Computed values

Task: estimate the r2SCAN+rVV10 result for Mg3HgTe8 in R-3.
Answer: shear modulus 22 GPa and Young's modulus 57 GPa